DFT results

Within PBE0-D3(BJ)/SMD//B3LYP-D4, the Si-Si cleavage step of SiGe etching by aqueous HF (modeled with the Si(OH)3-Si(SiH3)2GeH3 cluster) (associative pathway, 3 additional explicit waters, etchant concentration 1 mol/L) (remark: this method missed its lab check; in ωB97M-V/SMD it lies below a neighboring minimum, so is no barrier from that side) is found to have a Gibbs free energy of TS3 (H transfer) relative to the separated reactants at 25 °C of 23.5 kJ mol⁻¹. the wet-etch step in which aqueous NH2O⁻ breaks the SiF2-Si bond on a Si(100)-like edge of the H-capped Si10 cage (associative pathway, 3 additional explicit waters, etchant concentration 1 mol/L) was studied in LC-ωPBE-D3(BJ)/SMD//B3LYP-D4 (remark: this method missed its lab check; in ωB97M-V/SMD it lies below a neighboring minimum, so is no barrier from that side), where its Gibbs free energy of TS3 (H transfer) relative to the separated reactants at 25 °C equals -24.3 kJ mol⁻¹. Within LC-ωPBE-D3(BJ)/SMD//B3LYP-D4, the aqueous cleavage of the Si-N bond of SiF3-NHSi(CH3)3 (a cluster model of SiCN) by OH⁻ (3 further explicit waters, etchant at 1 mol/L, associative path) (remark: this method missed its lab check; in ωB97M-V/SMD it lies below a neighboring minimum, so is no barrier from that side) is found to have a Gibbs free energy of TS3 (H transfer) relative to the separated reactants at 25 °C of -21.9 kJ mol⁻¹. the aqueous cleavage of the Si-O bond of SiF3-OSi(OH)3 (a cluster model of SiO2) by H3PO4 (1 further explicit water, etchant at 1 mol/L, associative path) was studied in ωB97M-V/SMD//B3LYP-D4 (remark: this method missed its lab check; in ωB97M-V/SMD it lies below a neighboring minimum, so is no barrier from that side), where its Gibbs free energy of TS3 (H transfer) relative to the separated reactants at 25 °C equals 27.5 kJ mol⁻¹. Si–H cleavage of SiH(OH)2-H by F⁻ (in water) (associative pathway, 3 additional explicit waters, etchant concentration 1 mol/L) was studied in LC-ωPBE-D3(BJ)/SMD//B3LYP-D4 (remark: this method missed its lab check; in ωB97M-V/SMD it lies below a neighboring minimum, so is no barrier from that side), where its Gibbs free energy of TS3 (H transfer) relative to the separated reactants at 25 °C equals 57.4 kJ mol⁻¹. Within r2SCAN-D4/SMD//B3LYP-D4, the aqueous reaction Si(OH)3-NHSiH3 + OH⁻ (Si–N scission, SiN_x cluster model) (associative pathway, 2 additional explicit waters, etchant concentration 1 mol/L) (remark: this method missed its lab check; in ωB97M-V/SMD it lies below a neighboring minimum, so is no barrier from that side) is found to have a ΔG(TS3, Si–N cleavage + H transfer) vs. separated reactants at 25 °C of 18.1 kJ mol⁻¹. Within PBE0-D3(BJ)/SMD//B3LYP-D4, the wet-etch step in which F⁻ breaks the Si-N bond of SiF2-NH in ring SiF2NH(SiH2NH), a cluster representing silicon nitride, in water (associative pathway, 3 additional explicit waters, etchant concentration 1 mol/L) (remark: this method missed its lab check; no saddle was found, so a constrained structure stands in for it) is found to have a G_rel of the 3rd TS (Si-N bond-breaking step, T = 25 °C, zero at isolated reactants) of 2.0 kJ mol⁻¹. Si-O bond cleavage in SiF-O by aqueous HF, at a vertex of the Si6O9 prism on the lateral edge between its two triangles, other vertices bearing H (SiO2 cluster model) (associative pathway, 3 additional explicit waters, etchant concentration 1 mol/L) was studied in PBE0-D3(BJ)/SMD//B3LYP-D4 (remark: this method missed its lab check; in ωB97M-V/SMD it lies below a neighboring minimum, so is no barrier from that side), where its Gibbs free energy of TS3 (H transfer) relative to the separated reactants at 25 °C equals 53.7 kJ mol⁻¹. the B-O bond-breaking reaction of water with the borosilicate glass model B(OH)2-OSi(OH)3 in aqueous solution (associative reaction in pure water with 2 more waters included explicitly) was studied in r2SCAN-D4/SMD//B3LYP-D4 (remark: this method missed its lab check; in ωB97M-V/SMD it lies below a neighboring minimum, so is no barrier from that side), where its Gibbs free energy of TS3 (H transfer) relative to the separated reactants at 25 °C equals 48.1 kJ mol⁻¹ and its Gibbs free energy of TS4 (B–O cleavage and H transfer) relative to the separated reactants at 25 °C equals 49.7 kJ mol⁻¹. the attack of aqueous F⁻, accompanied by NH4⁺, that breaks the Si–Si bond of the Si cluster model SiHF2-SiH3 (3 additional explicit water molecules, 1 M preassociated etchant, associative pathway) was studied in r2SCAN-D4/SMD//B3LYP-D4 (remark: this method missed its lab check; in ωB97M-V/SMD it lies below a neighboring minimum, so is no barrier from that side), where its Gibbs free energy of TS3 (2 H transfers) relative to the separated reactants at 25 °C equals 19.4 kJ mol⁻¹. aqueous-phase scission of the silicon–germanium bond in Si(OH)2F-GeH3 (a molecular model for SiGe) by HF (associative pathway, 3 additional explicit waters, etchant concentration 1 mol/L) was studied in ωB97M-V/SMD//B3LYP-D4 (remark: this method missed its lab check; in ωB97M-V/SMD it lies below a neighboring minimum, so is no barrier from that side), where its Gibbs free energy of TS3 (2 H transfers) relative to the separated reactants at 25 °C equals 44.9 kJ mol⁻¹. Within r2SCAN-D4/SMD//B3LYP-D4, Si-Si scission by OH⁻(aq) (Si model cluster: Si(OH)3-SiF3) (associative pathway, 3 additional explicit waters, etchant concentration 1 mol/L) (remark: this method missed its lab check; in ωB97M-V/SMD it lies below a neighboring minimum, so is no barrier from that side) is found to have a Gibbs free energy of TS3 (2 H transfers) relative to the separated reactants at 25 °C of -12.7 kJ mol⁻¹. Within r2SCAN-D4/SMD//B3LYP-D4, aq. H2O2 oxidation of In(OH)2(H2O)-PH2 (In-P bond, InP cluster model) (1 additional explicit water molecule(s), etchant 1 mol/L, stepwise oxidation) (remark: this method missed its lab check; in ωB97M-V/SMD it lies below a neighboring minimum, so is no barrier from that side; includes the metal's uptake of water; the metal may hold too few waters) is found to have a Gibbs free energy of TS3 (2 H transfers) relative to the separated reactants at 25 °C of -308.3 kJ mol⁻¹. the aqueous cleavage of the Si-O bond of Si(OH)3-OAs(OH)2 (a cluster model of arsenic-doped oxide) by HF2⁻ with NH4⁺ (3 additional explicit water molecules, 1 M preassociated etchant, associative pathway) was studied in PBE0-D3(BJ)/SMD//B3LYP-D4 (remark: this method missed its lab check; in ωB97M-V/SMD it lies below a neighboring minimum, so is no barrier from that side), where its G_rel of the 3rd TS (Si-O bond-breaking step, T = 25 °C, zero at isolated reactants) equals 33.4 kJ mol⁻¹. aqueous-phase scission of the silicon–nitrogen bond in SiF3-NHBH2 (a molecular model for SiBN) by H3PO4 (associative pathway, 3 additional explicit waters, etchant concentration 1 mol/L) was studied in ωB97M-V/SMD//B3LYP-D4 (remark: this method missed its lab check; in ωB97M-V/SMD it lies below a neighboring minimum, so is no barrier from that side), where its G_rel of the 3rd TS (Si-N bond-breaking step, T = 25 °C, zero at isolated reactants) equals 29.7 kJ mol⁻¹. Within ωB97M-V/C-PCM//B3LYP-D4, the reaction in water in which HF, acting with H3PO4, cleaves the Si–N bond of a Si(CH3)2(NH2)-NHSiH3 cluster used to model SiCN (3 additional explicit water molecules, 1 M preassociated etchant, associative pathway) (remark: this method missed its lab check; the vibrations don't confirm a saddle) is found to have a G_rel of the 3rd TS (Si-N bond-breaking step, T = 25 °C, zero at isolated reactants) of -14.3 kJ mol⁻¹. Within ωB97M-V/C-PCM//B3LYP-D4, aqueous-phase scission of the gallium–arsenic bond in Ga(OH)2(H2O)-AsH2 (a molecular model for GaAs) by H3PO4 (with 6 extra explicit water molecules and 1 M etchant, route where the new group first attaches to the metal) (remark: this method missed its lab check; in ωB97M-V/SMD it lies below a neighboring minimum, so is no barrier from that side; the vibrations don't confirm a saddle; includes the metal's uptake of water; the metal may hold too few waters) is found to have a G_rel of the 3rd TS (Ga-As bond-breaking step, T = 25 °C, zero at isolated reactants) of 9.2 kJ mol⁻¹. Within r2SCAN-D4/SMD//B3LYP-D4, Si–N bond cleavage in the silicon nitride cluster model Si(NHSiH3)2(NH2)-NHSiH3 by HF with HCl in aqueous solution (3 additional explicit water molecules, 1 M preassociated etchant, associative pathway) (remark: this method missed its lab check) is found to have a G_rel of the 3rd TS (Si-N bond-breaking step, T = 25 °C, zero at isolated reactants) of -49.6 kJ mol⁻¹ and a ΔGPC relative to isolated reactants (T = 25 °C) of -111.4 kJ mol⁻¹. Within ωB97M-V/C-PCM//B3LYP-D4, Si–N bond cleavage in the silicon nitride cluster model Si(NH2)F2-N(SiH3)2 by HF with H3PO4 in aqueous solution (3 additional explicit water molecules, 1 M preassociated etchant, associative pathway) (remark: this method missed its lab check; in ωB97M-V/SMD it lies below a neighboring minimum, so is no barrier from that side) is found to have a Gibbs free energy of TS3 (2 H transfers) relative to the separated reactants at 25 °C of -40.7 kJ mol⁻¹. Within LC-ωPBE-D3(BJ)/SMD//B3LYP-D4, the Si–N scission of a water-solvated silicon nitride cluster (Si(OH)F2-NHSiH3) by H3PO4 in combination with the H3O⁺ cation (3 additional explicit water molecules, 1 M preassociated etchant, associative pathway) (remark: this method missed its lab check; no saddle was found, so a constrained structure stands in for it) is found to have a G_rel of the 3rd TS (Si-N bond-breaking step, T = 25 °C, zero at isolated reactants) of 21.4 kJ mol⁻¹. Within LC-ωPBE-D3(BJ)/SMD//B3LYP-D4, the aqueous cleavage of the Si-H bond of SiH-H on an edge of a ten-atom cage cut from silicon and capped with H, as on a (100) face (a cluster model of silicon) by OH⁻ with N(CH3)4⁺ (3 additional explicit water molecules, 1 M preassociated etchant, associative pathway) (remark: this method missed its lab check; in ωB97M-V/SMD it lies below a neighboring minimum, so is no barrier from that side) is found to have a Gibbs free energy of TS3 (H transfer) relative to the separated reactants at 25 °C of 47.8 kJ mol⁻¹. aqueous-phase Si–N bond breaking by HF in silicon nitride modeled by the SiF3-NHSiF3 cluster (associative pathway, 3 additional explicit waters, etchant concentration 1 mol/L) was studied in PBE0-D3(BJ)/SMD//B3LYP-D4 (remark: this method missed its lab check; in ωB97M-V/SMD it lies below a neighboring minimum, so is no barrier from that side), where its Gibbs free energy of TS3 (H transfer) relative to the separated reactants at 25 °C equals 8.1 kJ mol⁻¹. the aqueous cleavage of the Si-O bond of SiF3-OSi(OH)3 (a cluster model of SiO2) by F⁻ (6 further explicit waters, etchant at 1 mol/L, associative path) was studied in PBE0-D3(BJ)/SMD//B3LYP-D4 (remark: this method missed its lab check; in ωB97M-V/SMD it lies below a neighboring minimum, so is no barrier from that side), where its Gibbs free energy of TS3 (H transfer) relative to the separated reactants at 25 °C equals -25.7 kJ mol⁻¹ and its ΔG(isolated reactants → H-transfer TS4) at 25 °C equals -22.1 kJ mol⁻¹. Si-N bond breaking by H2O, with assistance from H3PO4, in the water-solvated Si(NH2)3-NHSi(CH3)3 cluster model of SiCN (associative pathway, 3 additional explicit waters, etchant concentration 1 mol/L) was studied in LC-ωPBE-D3(BJ)/SMD//B3LYP-D4 (remark: this method missed its lab check; no saddle was found, so a constrained structure stands in for it), where its G_rel of the 3rd TS (Si-N bond-breaking step, T = 25 °C, zero at isolated reactants) equals -30.9 kJ mol⁻¹.